| Compound | Space group | Theory | Energy separation between the two highest valence bands [eV] |
|---|---|---|---|
| C12H16N6O20Zn | P-1 | r2SCAN+rVV10 | 0.35 |
| LiBaBiS3 | Pnma | r²SCAN | 0.39 |